First-principles data

Q: What does SevenNet-0 (machine-learned potential) give for Co₅RuCu (space group I4mm, #107)?
A: The compression modulus is 161 GPa.

Task: estimate the EAM (force field) result for Au₃Cu₇ (space group C2/m, #12).
Answer: compression modulus 110 GPa

Q: What does rev-vdW-DF2 give for SiSSe (space group P2, #3) (using the GeSSe cell parameters) (remark: doubtful: it relaxed to a cell whose proportions differ from the given one's by over 8%)?
A: The compression modulus is 23 GPa.

Q: What does DFT-PBEsol give for Ti₆RuRh (space group I4/mmm, #139)?
A: The compression modulus is 155 GPa.

Q: What does MACE-MPA-0 (machine-learned potential) give for Ti10Mn8FeCo (space group I4/mmm)?
A: The compression modulus is 170 GPa.

Q: What does hybrid DFT (HSE06) give for KZnCl₃ (space group Pm3̄m, #221)?
A: The compression modulus is 39 GPa.

Q: What does PET-MAD-S 1.6+D3(BJ) (machine-learned potential) give for AgSbF₄ (space group P4/mmm, #123)?
A: The compression modulus is 88 GPa.

Q: What does PET-OMat-S (machine-learned potential) give for NiBeZn2S4 (space group I-42m)?
A: The compression modulus is 71 GPa.

Q: What does DFT (r2SCAN) give for RbInS₂ (space group R3̄m, #166)?
A: The compression modulus is 48 GPa.

Q: What does hybrid DFT (HSE06) give for RhInCu₂ (space group Pmm2, #25)?
A: The compression modulus is 128 GPa.

Q: What does MACE-MPA-0 (machine-learned potential) give for Y₃NbO₇ (space group Cmcm, #63)?
A: The compression modulus is 136 GPa.

Task: estimate the PET-OMat-S (machine-learned potential) result for EuC₂ (space group C2/c, #15).
Answer: compression modulus 55 GPa

Task: estimate the PET-OMat-S (machine-learned potential) result for VTa₈ (space group I4/mmm, #139).
Answer: compression modulus 186 GPa

Task: estimate the DFT-PBEsol result for IrNi (space group I4₁/amd, #141).
Answer: compression modulus 315 GPa

Q: What does rVV10 give for FeGe₂C₆P₆ (space group P3̄1m, #162)?
A: The compression modulus is 29 GPa.

Task: estimate the DFT-PBEsol result for NiAl2 (space group Fm-3m).
Answer: compression modulus 121 GPa